| formula | system | method | number of hydrogen bonds accepted from the outer waters |
|---|---|---|---|
| [WO2(C7H4O3)(OH)(H2O)]− in water | octahedral, singlet, ligand bound by 1 carboxyl O and 1 phenolic O; ligand, in any protonation state: salicylate | B3LYP-D4/C-PCM with 12 explicit outer waters | 5 |